Relaxed structures from a DFT study of interstitial H in amorphous In-Ga-Sn-Zn oxide (In:Ga:Sn:Zn = 2:1:1:2)

They can include metastable forms and reference structures, such as a clean host or a free molecule. Learned potentials proposed many of the starting structures, and made any amorphous part.

A periodic cell (Ga10In20O85Sn10Zn20), relaxed in r2SCAN:
145
Lattice="12.0614 0 0 0 12.0614 0 0 0 12.0614" pbc="T T T"
O 5.098 10.502 0.11
In 5.584 1.799 0.198
O 1.893 2.81 0.179
O 10.25 9.602 0.156
Sn 0.178 10.138 0.188
O 0.479 8.057 0.272
O 3.663 0.604 0.572
O 9.267 5.174 0.553
O 2.77 5.709 0.552
O 10.949 2.902 0.744
O 3.692 8.218 0.795
Ga 2.075 7.401 0.895
Zn 6.66 9.968 1.014
In 1.13 4.527 1.064
O 6.617 7.824 1.059
Zn 11.547 1.169 1.373
O 6.635 4.89 1.499
Zn 8.366 0.125 1.55
O 6.485 0.624 1.74
O 4.61 2.986 1.686
Zn 4.063 10.964 1.813
Sn 2.847 2.042 1.852
Ga 10.162 4.136 1.895
O 9.967 7.428 2.042
Ga 5.008 7.959 2.029
Zn 9.551 9.304 2.045
In 8.049 6.387 2.089
O 0.056 10.043 2.215
Zn 4.836 4.765 2.298
O 11.675 5.173 2.305
O 7.932 10.338 2.292
O 1.172 1.037 2.449
O 10.057 0.458 2.625
O 1.647 7.339 2.719
O 2.114 3.739 2.8
Zn 7.261 3.599 2.894
O 5.153 9.533 2.972
O 4.432 6.544 3.14
O 3.772 0.709 3.225
O 8.874 4.672 3.168
O 2.607 10.412 3.222
Ga 1.295 9.111 3.348
Zn 10.927 10.973 3.479
O 10.759 3.023 3.639
In 11.427 6.794 3.561
In 5.906 0.789 3.725
O 7.808 1.969 3.893
O 7.292 7.302 3.877
Ga 9.632 1.599 4.028
Sn 1.94 0.096 4.07
O 9.563 9.726 4.073
O 6.032 4.465 4.238
In 0.677 3.581 4.331
Ga 2.61 6.558 4.318
In 7.401 9.484 4.381
O 12.044 8.55 4.526
O 0.985 5.711 4.827
O 0.215 11.42 4.819
Sn 5.72 6.374 4.888
Zn 9.685 4.271 4.96
O 2.587 8.35 4.953
In 4.164 9.789 5.009
O 5.946 11.09 5.002
O 1.718 1.871 5.05
O 10.172 6.175 5.16
O 5.283 1.92 5.376
O 3.821 5.742 5.524
O 5.628 8.281 5.638
Zn 10.376 9.082 5.667
O 10.26 1.167 5.757
O 2.969 11.559 5.79
In 6.541 3.447 6.066
In 3.407 1.755 6.215
O 11.658 3.746 6.187
Zn 8.559 6.888 6.289
Zn 1.195 8.435 6.287
O 8.647 3.357 6.368
O 8.334 8.892 6.366
O 8.145 11.785 6.447
Ga 11.564 12.045 6.385
O 6.858 5.727 6.526
In 11.61 5.902 6.788
Zn 6.153 12.029 6.813
O 11.434 8.034 6.995
O 10.675 10.587 7.093
Sn 8.867 1.413 7.261
O 2.331 3.174 7.416
O 3.919 9.371 7.365
In 3.225 5.087 7.475
O 1.673 6.601 7.632
Ga 8.536 10.394 7.645
O 4.382 0.676 7.75
O 0.322 0.898 7.739
O 6.925 1.783 7.683
O 9.59 6.037 7.734
O 5.165 3.924 7.785
In 5.795 8.526 7.78
Sn 0.345 2.93 7.885
O 1.365 9.673 7.971
In 2.941 11.151 7.964
O 6.59 10.477 8.246
Zn 9.221 4.255 8.266
O 4.536 6.525 8.377
Zn 2.907 8.044 8.394
O 11.803 4.746 8.595
Sn 6.318 5.517 8.625
Sn 11.504 9.317 8.582
O 9.721 2.42 8.817
O 7.231 7.33 8.751
In 5.315 2.106 8.995
O 9.401 9.325 9.007
O 8.899 11.934 9.064
Zn 9.351 7.267 9.172
O 7.661 4.304 9.431
In 0.877 6.175 9.72
O 2.496 4.593 9.762
O 11.425 7.653 9.77
O 2.242 0.911 9.911
O 0.37 2.551 9.908
O 3.854 10.922 9.866
O 5.293 8.744 10.044
Zn 0.245 0.547 10.075
O 11.512 10.696 10.074
Sn 5.868 10.741 10.215
O 2.599 7.46 10.261
O 6.246 0.67 10.383
In 8.354 1.547 10.369
Ga 2.417 2.768 10.456
O 4.337 2.781 10.663
Sn 9.424 10.641 10.662
In 3.854 5.807 10.802
O 5.898 5.777 10.758
O 8.86 7.194 11.014
In 6.897 7.744 10.968
Zn 11.33 3.579 11.058
Zn 3.605 9.083 11.092
O 7.547 9.949 11.109
Ga 2.875 11.846 11.2
O 12.011 5.364 11.478
Zn 7.536 4.615 11.651
O 9.139 0.222 11.805
O 7.43 2.698 11.78
O 2.123 10.271 11.777
O 0.134 0.084 12.015
In 10.63 6.964 12.054
